At the HSE06 at r2SCAN's lattice level, a C antisite on the Si site complexed with Mg incorporated on the Si sublattice in 4H-silicon carbide (space group P6_3mc) (4H polytype, charge 0, C1 but nearly Cs symmetry, local vibrational mode: the highest of 4, mainly a stretch of C-C) (remark: the ground state's spin is unsure) shows a harmonic wavenumber of 1272 cm-1.

According to HISS, a regular Hf-O bond near the interface of HfO2/nitrided SiO2 on Si(001) (1.1 Å into the amorphous SiO2 from interface 2, the first interface of SiO2 with HfO2, total charge 0, reaction: Hf-O + H2O → Hf-OH + H-O) (remark: one path at one site in one model; no saddle lies above both ends; not checked against measurements) has an energy of the transition state relative to the neutral site alone and H2O in the gas of 1.97 eV.

According to rev-vdW-DF2, AlMe2Cl adsorbed on Ru(0001), with a quarter layer of O in hcp hollows (2×2) (coverage 0.99 per nm², intact) has a shortest bond from adsorbate Cl to surface Ru of 2.45 Å.

According to r²SCAN, indium at the coincidence-lattice interface of molybdenum (110) with the aluminum-terminated (0001) face of α-phase Al2O3 (one solute atom per 0.77 nm², matched at 11:4 surface cells, rotated by 7.1°, Al2O3 strained by 2.4% and -3.9%) (remark: this method missed its lab check; an idealized interface, with no sites tried inside the Al2O3; the cell's two interfaces act on each other across the thin layer) has a Rice-Wang change in the work of separation per solute atom (negative if embrittling) (solute on the Mo fracture surface) of -1.59 eV and a change in the work of separation per area (solute on the Mo fracture surface) of -0.33 J/m².